DFT results

1. Fe5CoRh2 in P4_2/mmc, tetragonal: r²SCAN density of states within about 0.4 eV of the Fermi level 0.422 states/eV per atom, spin polarisation near the Fermi level -44.52 %, largest spin moment on one atom 3.119 μB
2. rhombohedral BiFeO3 in R3c: r²SCAN electron effective mass 3.77 m_e
3. delafossite PdCoO2 in R-3m, rhombohedral: PBEsol+DMFT largest lasting moment of a d shell in the paramagnet 0.060 μB, largest instantaneous moment of a d shell 1.032 μB, mass enhancement of the quasiparticles 1.227
4. VSeS in R-3m, rhombohedral, on the lattice of TaSeS: r2SCAN+D3(BJ) density of states within about 0.4 eV of the Fermi level 0.593 states/eV per atom, spin polarisation near the Fermi level 86.60 %, largest spin moment on one atom 1.317 μB